First-principles data

Crystal  System  Method  Result
gaseous SeH(OMe)  -  PBE0-D3(BJ)  total dipole moment 1.39 D; orbital energy of the HOMO -6.79 eV; calculated ε$_{LUMO}$ − ε$_{HOMO}$ 5.56 eV; ZPE correction to the electronic energy 129.5 kJ mol⁻¹; standard molar entropy at 298 K 299 J/(mol K); ω of the strongest IR band (harmonic) 1077 cm⁻¹
gaseous SiH3I  from the crystal with space group P21/c, 4 formula units per primitive cell  rev-vdW-DF2  dipole moment magnitude 1.12 D; lowest vibrational frequency in the harmonic approximation 346 cm⁻¹; mean bond length ⟨d(Si–I)⟩ 2.460 angstrom